Calculated properties

r2SCAN run on luzonite Ga₃AlAs₄ (P4̄3m, cubic), B atom occupying an As lattice site (BAs), an ordered alloy finished: distance from the B atom to its nearest neighbour, Ga (charge -1) = 2.10 Å, displacement of the B atom from the lattice site (charge -1) = 0.07 Å